Crystal	System	Method	Remark	Transition level above valence band of GaAs (+1/-1) [eV]
As vacancy close to the interface between Al<sub>2</sub>O<sub>3</sub> and the As-terminated GaAs(001) surface	9.4 Å into the GaAs from interface 1, the upper As-terminated (001) face of GaAs against Al2O3, at a site bonded to 4 Ga	TASK	one site in one model; the same calculation in HSE06 missed its lab check	0.48